{"formula": "Co(iPr-amd)2 adsorbed on Co/Si-terminated CoSi(100) precovered with 1.9 N(CH3)2 per nm²", "case": "1.56 nm² cell, iPr-amd: N,N'-diisopropylacetamidinate", "xc": "rev-vdW-DF2", "remark": "close to its periodic image, so may depend on the cell's size", "longest cobalt-nitrogen bond length in the adsorbate [Å]": 2.28}
{"formula": "wurtzite ZnO alloyed with Na and Y at 16.7% and 16.7% of the cation sites, respectively", "case": "stress-free, one quasi-random Zn32Na8Y8O48 cell, uniform polarization reversal through the layered hexagonal structure", "xc": "r²SCAN", "remark": "not checked against measurements", "switching barrier Eb [meV per formula unit]": 44.3, "energy of the switched state referenced to the as-built state, dopants staying on the same sites [meV per formula unit]": -7.6, "half the switched polarization along c [μC/cm2]": 64.6}
{"formula": "Mg-Mo co-doped h-BN-like AlN (6.25% Mg, 2.08% Mo of cation sites), constrained to be planar", "case": "stress-free, one quasi-random Al44Mg3MoN48 cell", "xc": "LDA", "remark": "not checked against measurements", "lattice parameter a [Å]": 3.295, "lattice parameter c [Å]": 4.126}
{"formula": "m-HfO2", "case": "Ti–O complex (Ti_Hf–O_i), charge +1, C1 symmetry, local vibrational mode: the only one, mainly a stretch of O-O", "xc": "r²SCAN", "fractional contribution to the kinetic energy of the mode from one oxygen atom located 1.39 Å from the defect oxygen": 0.52, "KE(defect O)/KE(mode)": 0.46}
{"formula": "interstitial Ge in amorphous ZrO2", "case": "charge +2, Fermi level at mid-gap, mean over cells' lowest sites", "xc": "HSE06 on r2SCAN geometries", "remark": "not checked against measurements; a learned potential made the glass", "dissolution energy with respect to a free Ge atom [eV]": -3.92}
{"formula": "bare SnO2(110) in the rutile structure", "case": "ordered monolayer of the phosphonic acid C10H6F17O3P (R-PO(OH)2 → RPO3H* + H*, R = 1H,1H,2H,2H-perfluorodecyl, H* on a surface anion), 1.86 molecules per nm², 2 per cell", "xc": "rev-vdW-DF2", "remark": "this kind of calculation missed its lab check; sensitive to the slab's thickness; such tilts were far too large; protons moved, so the layer isn't quite the equation's product", "average tail tilt angle from the surface normal [deg]": 63.5}
{"formula": "clean Co(0001) surface", "case": "surface Co atom (bonded to 9 Co, and to N of the adsorbate; 0.3 Å above the adsorbate-free surface's top heavy atom) beside intact adsorbed NMe3, coverage 1.19 per nm²", "xc": "r2SCAN ΔSCF on r2SCAN+rVV10 geometries", "remark": "its lab check passed, but had no case like this; about the mean of a spin-split line", "Co 2p3/2 binding energy shift relative to the substrate peak [eV]": -0.10, "initial-state Co 2p3/2 chemical shift referenced to the substrate signal [eV]": -0.19, "Co 2p3/2 core-level shift from the substrate line (final-state part only) [eV]": 0.09}
{"formula": "gas-phase conversion of Al(C2H5)2(OH) to Al(C2H5)(OH)2 via protonolysis by H2O with release of C2H6", "xc": "ωB97M-V//ωB97X-D3(BJ)", "enthalpy of reaction at 298 K [kJ/mol]": -149.4, "Gibbs free energy of reaction at 100 °C and 1 bar [kJ/mol]": -147.6, "Gibbs free energy of reaction at 200 °C and 1 bar [kJ/mol]": -147.6, "Gibbs free energy of reaction at 300 °C and 1 bar [kJ/mol]": -147.5, "Gibbs free energy of reaction at 400 °C and 1 bar [kJ/mol]": -147.5}